[HSEsol] AgSr2LiO4 [P4/mmm], -3% uniaxial strain parallel to [001]: volume = 13 Å³/atom